r2SCAN and r2SCAN+rVV10 gives Ag(C2H6N2S)(CN) (P-1) an electronic permittivity of 3.19, an ionic permittivity of 1.53, a refractive index of 1.79, a birefringence of 0.278, a reflectance below the gap of 0.080 and an electronic polarisability of 15.7 Å³ per formula unit.